## Bi3 Sb1 Te6, 2D sheet
LDA results
valence band maximum below the vacuum level: 5.50 eV

## V2MoO8, sheet, -0.5% uniaxial strain along a shortest lattice vector
r²SCAN results
remark: doubtful
valence band maximum below the vacuum level: 8.75 eV

## Se2 W1, 2D sheet, +1% in-plane biaxial strain
r²SCAN results
valence band maximum below the vacuum level: 5.39 eV

## Ga1 In3 Se4, 2D sheet, in-plane uniaxial ε = +4.8%, ⊥ shortest lattice translation
PBE results
valence band maximum below the vacuum level: 5.84 eV

## Ge2 S3 Sn2 Te1, 2D sheet
HSE06@PBE results
remark: doubtful
valence band maximum below the vacuum level: 4.69 eV

## WMoSe4, sheet, on the lattice of WMoS4
HSE06@PBE results
valence band maximum below the vacuum level: 5.21 eV

## S5 Se1 W3, 2D sheet, uniaxially strained by +1.5% along a shortest lattice vector
r²SCAN results
remark: doubtful
valence band maximum below the vacuum level: 5.62 eV

## HfSnS4, sheet
PW91 results
valence band maximum below the vacuum level: 6.66 eV